Computed values

[r²SCAN on r²SCAN+rVV10 geometries] bare AlN(10-10) surface, C atom (in C4H12NSi; bonded to 3 H and Si; one of 2 alike) of reacted SiMe2(NMe2)2 (split into C4H12NSi (on Al and N) and C2H6N (on Al)), coverage 1.08 per nm² (remark: other products may be lower): Bader charge of C (ground state) = -0.79 e, Bader charge of C (with the core hole, counting its charge) = -1.42 e, adsorbate's gain of Bader electrons with the core hole (which overstates the charge transfer) = 0.16
[r²SCAN] ferroelectric orthorhombic phase of ZrO2 with 6.25% Ce on cation sites, the dopants filling neighbouring cation layers perpendicular to [010] one after another, stress-free, Zr30Ce2O64 cell, single domain, axis 1 the long one and 3 along the polarization as counted from fluorite (remark: not checked against measurements): elastic constant C44 = 83 GPa, elastic constant C55 = 79 GPa, elastic constant C66 = 114 GPa
[r²SCAN+rVV10] Ca-doped wurtzite ZnO with Ca on 16.7% of cation sites, stress-free, one quasi-random Zn40Ca8O48 cell (remark: not checked against measurements): static permittivity perpendicular to c (at fixed strain) = 8.37, static permittivity along c (at fixed strain) = 9.85
[ωB97M-V//r²SCAN+rVV10] Si(100)-(2×1) surface with every surface dimer terminated by one H per atom, etch step (*Ge)(*Si)(*SiH)SiH + HCl(g) → (*Ge)(*SiH)SiHCl + *SiH (HCl breaking the Si-Si back bond; Ge in place of one of the site's Si neighbours), 1.18 nm² cell (remark: not checked against measurements; other bonds change too): reaction energy (from the separated reactants to the product) = -0.31 eV
[a collision-limit estimate on ωB97M-V//PBE0-D3(BJ)] the gas-phase reaction Ti(NCO)(NMe2)3 → Ti(NMe2)3 + NCO (remark: not checked against measurements; unsure, as CCSD(T) disagrees): log10 of an upper bound on the high-pressure rate constant in s⁻¹ (200 °C) = -32.6, log10 of an upper bound on the high-pressure rate constant in s⁻¹ (300 °C) = -23.6, log10 of an upper bound on the high-pressure rate constant in s⁻¹ (400 °C) = -17.3
[HSE06] Sn on Ga's site with added H near the interface of amorphous Al2O3 on amorphous InGa3Zn2O8, 6.3 Å into the amorphous InGa3Zn2O8 from interface 1 (remark: one site in one model; one charge is only metastable; includes a wider rearrangement of the stack; its depth differs with its charge; this method missed its lab check): transition level above valence band of amorphous InGa3Zn2O8 (+2/+1) = 4.56 eV
[HSE06 at r²SCAN's lattice] zinc-blende InP (F-43m), B on In's site, charge 0, Td symmetry, local vibrational mode: the highest of 2, 3-fold degenerate: harmonic wavenumber (64-site cell, one k-point) = 511 cm-1
[r²SCAN ΔSCF on r²SCAN+rVV10 geometries] Si0.5Ge0.5(100)(2×1) surface with one hydrogen atom bonded to each end of every dimer, C atom (in C5H11O2; bonded to 4 C) of reacted tBuCOOH (turned into C5H11O2 (with H from the slab, on Si)), coverage 0.82 per nm² (remark: one random arrangement of the alloy; other products may be lower): core-level C 1s binding energy (from the vacuum level of the adsorbate-free surface, calibrated to one measured line) = 289.92 eV